Simulation summary

formula & symmetry & case & method & remark & defect formation enthalpy ΔH$_f$ [eV] \\
\hline
Ge$_3$Si$_2$ & #119 & neutral V$_{Ge}$ (site 3 of 4), 30-atom supercell, Ge-rich conditions & PBEsol & - & 2.80 \\
Ga$_3$Al$_4$As$_7$ & #8 & neutral V$_{Al}$ (site 1 of 4), 28-atom supercell, elemental reference states & r2SCAN+D3(BJ)-ATM & doubtful: it includes the strain energy of another functional's geometry & 4.45 \\
Hf3Zr3Ti2N8 & Cm & neutral N vacancy (next to 2 Ti and 4 Zr), 48-atom cell, from the pure elements & HSE06 & doubtful: it includes the strain energy of another functional's geometry & 3.06 \\
Mg2FeGa3 & P63/mmc & neutral Ga-on-Fe antisite, 36-atom cell, from the pure elements & PBEsol & - & 0.14 \\
Cd3ZnSe3Te & Pm & neutral Se vacancy (site 1 of 3), 32-atom cell, from the pure elements & HSE06 & - & 3.20 \\
Hf$_2$Ta$_3$VC$_6$ & #12 & neutral B$_{i}$, 36-atom supercell, elemental reference states & r2SCAN & - & 2.51 \\
Mo$_3$SnS$_5$Se$_3$ & #156 & neutral V$_{S}$ (site 4 of 5), 36-atom supercell, elemental reference states & MACE-MPA-0+D3(BJ) (machine-learned potential) & doubtful: the cells may differ in a second way, such as a distortion that only some of them made, so their differences needn't come from the stated change & -0.41 \\
Ti5MoZn4 & P4/mmm & neutral Zn-on-Ti antisite (site 2 of 3), 40-atom cell, from the pure elements & PET-OMat-S (machine-learned potential) & - & 0.27 \\
ZrCu$_6$Ga$_6$ & #12 & neutral Cu$_{Ga}$ (site 3 of 3), 26-atom supercell, elemental reference states & r2SCAN+SOC & doubtful: it includes the strain energy of another functional's geometry & 0.44 \\
Y$_3$Pt$_8$Cu & #8 & neutral Y$_{Pt}$ (site 1 of 4), 36-atom supercell, elemental reference states & HSE06 & doubtful: it includes the strain energy of another functional's geometry & 0.32 \\
In$_5$As$_2$Sb$_3$ & #8 & neutral In$_{Sb}$ (site 1 of 2), 30-atom supercell, elemental reference states & r2SCAN+D3(BJ)-ATM & - & 1.66 \\
Ga$_2$AlP$_3$ & #8 & neutral V$_{Ga}$ (site 4 of 4), 36-atom supercell, elemental reference states & MACE-MPA-0 (machine-learned potential) & - & 2.62 \\
ScZn$_3$GaO$_6$ & #160 & neutral V$_{O}$ (site 1 of 6), 33-atom supercell, elemental reference states & r2SCAN & - & 4.51 \\
BaAg$_{12}$ & #12 & neutral Ag$_{i}$, 26-atom supercell, Ba-rich conditions & BEEF-vdW & doubtful: it includes the strain energy of another functional's geometry & 1.74 \\
LaAlTa$_2$O$_8$ & #8 & neutral V$_{Ta}$ (site 2 of 2), 48-atom supercell, elemental reference states & r2SCAN & - & 14.58 \\
La$_2$AsTe & #166 & neutral H$_{i}$, 28-atom supercell, elemental reference states & rMS-RPBEl & doubtful: it includes the strain energy of another functional's geometry & 0.03 \\